Calculated properties

PbTi(BO3)2 [R-3], (10-14) surface
functional: r²SCAN+rVV10
surface energy per unit area: 0.8 J/m^2

Ti2Fe3OsSi2 [R3m], (01-18) surface, no spin
functional: r2SCAN meta-GGA
remark: may be polar
surface energy per unit area: 2.9 J/m^2